Calculated properties

Q: What does rev-vdW-DF2 give for Al(CH3)3 adsorbed on Ru(0001) with an F precoverage of 11.8 nm⁻² (surface cell area 1.02 nm²) (remark: this method missed its lab check on clean surfaces; it may split as it lands; an adsorbed state may be short-lived; it binds differently on the clean surface)?
A: The adsorption energy penalty vs. the clean surface (positive = weaker binding) is 0.16 eV.